formula	case	functional	remark	solid-to-vapor entropy change at 1 bar and 298 K [J/(mol K)]
solid Cr(C6H5Cl)(CO)3 (C6H5Cl has SMILES Clc1ccccc1)	molecular crystal, space group P212121, 4 formula units per primitive cell	rev-vdW-DF2	this method missed its lab check on differences between like compounds; probably too high, as the crystal has no thermal expansion or disorder	210
sublimation 1/2 Au2(C10H17N2)2(s) → AuC10H17N2(g) (C10H17N2 has SMILES CC1(C)CC2CC(C)(C)[N-]C2=N1)	molecular crystal, space group Pbca, 4 formula units per primitive cell	rev-vdW-DF2	this method missed its lab check on differences between like compounds; probably too high, as the crystal has no thermal expansion or disorder	230
sublimation Al2(C8H15N2)2(Et)4(s) → Al2(C8H15N2)2(Et)4(g) (C8H15N2 has SMILES CCC(C)N=C1CCC[N-]1)	molecular crystal, space group P21/c, 2 formula units per primitive cell	rev-vdW-DF2	this method missed its lab check on differences between like compounds; probably too high, as the crystal has no thermal expansion or disorder	254
solid Bi(iPr)3	molecular crystal, space group Pc, 2 formula units per primitive cell	rev-vdW-DF2	this method missed its lab check on differences between like compounds; probably too high, as the crystal has no thermal expansion or disorder; the crystal's vibrations may need more k-points	212